InGaZnO4 in a low-density amorphous state at 4.75 g/cm³, O atom (bonded to 3 In and 1 Zn; 3.67 Å from the defect) at an O vacancy (charge +2; the missing O was bonded to 1 In, 1 Ga and 1 Zn; nearest metals In at 2.4 Å, Zn at 2.5 Å, Ga at 3.0 Å, Ga at 3.4 Å and Zn at 3.8 Å)
functional: HSE06 on r2SCAN geometries
remark: such values missed their lab check; a learned potential made the glass; includes a lasting rearrangement of the glass
quadrupole coupling C_Q of ¹⁷O: 2.11 MHz